Computed values

Task: estimate the DFT (r2SCAN) result for an O atom (bonded to 1 In, 1 Ga and 1 Zn; 3.00 Å from the defect) at an O vacancy (charge +2; the missing O was bonded to 1 In, 1 Ga and 1 Zn; nearest metals Zn at 2.2 Å, Ga at 3.0 Å, Zn at 3.4 Å, In at 3.4 Å and Zn at 3.4 Å) in low-density amorphous InGaZnO<sub>4</sub> (5.24 g/cm³) (remark: such values missed their lab check; a learned potential made the glass; the structure isn't a minimum in HSE06; includes a lasting rearrangement of the glass).
Answer: ¹⁷O quadrupole coupling constant (C_Q) 6.24 MHz and asymmetry parameter of the nuclear quadrupole interaction 0.31

Task: estimate the HSE06-D3(BJ)//r2SCAN+rVV10 with a ωB97M-V cluster correction result for the etch step (*O)Si(OH)3 + H2O(g) → *OH + Si(OH)4(g) (H2O breaking the last Si-O back bond; once the site has reacted with 2 H2O) on noncrystalline SiO<sub>2</sub> surface with 4.1 OH per 100 Å² (initial coordination shell of the reacting Si: 4 O at 1.62, 1.63, 1.63 and 1.63 Å, scissile bond 1.63 Å, supercell area 1.45 nm²) (remark: not checked against measurements; one patch of a glass that a learned potential made; one site of one small amorphous model; the surface is metastable, as it has a lower form).
Answer: initial-state adsorption energy E<sub>ad</sub> (negative for binding) -0.64 eV, net energy change from isolated reactants to isolated products 0.80 eV, ΔE (separated reactants → adsorbed products) 0.03 eV and desorption energy of the gas-phase product 0.77 eV